* rhombohedral Co1 F6 Np1 (R-3m, no. 166): r2SCAN+U energy of formation -3.31 eV per atom
* orthorhombic Co5 P3 Sc1 (Pnma, no. 62): r2SCAN energy of formation -0.79 eV per atom
* monoclinic Cu4 Pd2 Pt3 (C2/m, no. 12): r2SCAN energy of formation -0.12 eV per atom
* SrPdAl3 (I4mm): r2SCAN energy of formation -0.56 eV per atom
* monoclinic As3 K3 Lu2 (P2<sub>1</sub>/m, no. 11): r2SCAN+rVV10 energy of formation -0.96 eV per atom
* tetragonal In2 Rh2 Zn1 (P4/mbm, no. 127): r2SCAN energy of formation -0.44 eV per atom
* RbNa2ScI6 (R3): r2SCAN+rVV10 energy of formation -1.46 eV per atom
* hexagonal Ga1 Ni6 Pt1 (P-6m2, no. 187): r2SCAN energy of formation -0.14 eV per atom
* orthorhombic In5 Sn6 Sr4 (Cmc2<sub>1</sub>, no. 36): r2SCAN energy of formation -0.48 eV per atom
* tetragonal Eu2 O1 P2 Sr2 (I4/mmm, no. 139): r2SCAN+rVV10 energy of formation -1.85 eV per atom
* tetragonal Al1 Ga2 Mn5 (I4/mmm, no. 139): r2SCAN energy of formation -0.20 eV per atom
* monoclinic Co2 Cu1 O4 (Cm, no. 8): r2SCAN+U energy of formation -1.07 eV per atom